Computed values

crystal  space group  functional  remark  result
CuPd2Zr  I4/mmm  r2SCAN  -  electronic density of states near the Fermi level (within about 0.2 eV) 0.386 states/eV per atom; Fermi velocity averaged over the Fermi surface 5.293 10⁵ m/s
barium titanium sulfide  P4mm  WC  doubtful: it includes the strain energy of another functional's geometry  heat of formation -1.7 eV atom⁻¹
SnMgKRbTe4  P4_222  PBEsol  -  cell volume per atom 33 Å³/atom
Ga2Ti5ZrO2  Amm2  r2SCAN  -  electronic density of states near the Fermi level (within about 0.2 eV) 0.604 states/eV per atom